First-principles data

At the DFT (LDA) level, Al ((110) in-plane biaxial strain of -2.4%) shows a theoretical band gap of 0.00 eV. Experiment gives unstrained Al (Fm-3m) a band gap of 0 eV (a metal, no gap).